DFT results

compound; space group; case; functional; magnetic moment of Ti in the lowest-energy state [μB]; ΔV_rel (ground state) [Å³]; nearest titanium-aluminum separation in the lowest-energy state [angstrom]; nearest titanium-tantalum separation in the lowest-energy state [angstrom]
Ta2AlC; P63/mmc; Ti migration by the interstitial mechanism; r2SCAN; 0; 15.4; 2.79; 2.90